HSE12s gives orthorhombic hafnium zirconium nitride Hf2ZrN (space group Cmmm, no. 65) a speed of sound (shear waves, polycrystal) of 2.790 km s⁻¹ and a θD^el of 354.1 K.

r2SCAN meta-GGA gives CeRuSbO (space group P4/nmm) (on the lattice of CeRuAsO) a speed of sound (shear waves, polycrystal) of 2.530 km s⁻¹ and a θD^el of 326.2 K.

DFT (PBEsol) gives tetragonal Ga2SiSe (space group I-42d, no. 122) a speed of sound (shear waves, polycrystal) of 2.774 km s⁻¹ and a θD^el of 323.3 K.

MACE-MPA-0 (machine-learned potential) predicts that In2SnGeTe4 (space group P1) has a speed of sound (shear waves, polycrystal) of 1.658 km s⁻¹ and a θD^el of 176.7 K.

GAM predicts that rhombohedral tin silicide SnSi5 (space group R32, no. 155) has a speed of sound (shear waves, polycrystal) of 4.221 km s⁻¹ and a θD^el of 495.3 K.

r2SCAN meta-GGA predicts that tetragonal barium manganese silicide BaMn2Si2 (space group I4/mmm, no. 139) (remark: doubtful: it relaxed to a cell whose proportions differ from the given one's by over 8%) has a speed of sound (shear waves, polycrystal) of 3.346 km s⁻¹ and a θD^el of 398.7 K.

r2SCAN meta-GGA gives trigonal GeSi4C5 (space group P3m1, no. 156) a speed of sound (shear waves, polycrystal) of 7.100 km s⁻¹ and a θD^el of 1057 K.

PET-MAD-S 1.6 (machine-learned potential) predicts that orthorhombic Hf-Ag-Pd-Cu compound Hf4Ag3PdCu4 (space group Cmmm, no. 65) has a speed of sound (shear waves, polycrystal) of 1.721 km s⁻¹ and a θD^el of 226.9 K.